NaAg4Pb2O6 (space group P31m) by r²SCAN → formation energy per atom -0.74 eV per atom
Zr6FeGa2 (space group P-62m) by GGA-PBE → formation energy per atom -0.38 eV per atom
CePdGa6 (space group P4/mmm) by GGA-PBE → formation energy per atom -0.48 eV per atom
Y2Pt3Si (space group Pc) by r²SCAN → formation energy per atom -1.28 eV per atom